DFT results

Compound & Space group & Method & Remark & Alloy formation enthalpy from the P3221 parent compounds SiO2 and GeO2 [meV per atom] \\
\hline
monoclinic Si2GeO6 & C2, no. 5 & PBE+D3(BJ) & doubtful: it includes the strain energy of another functional's geometry & 12.81 \\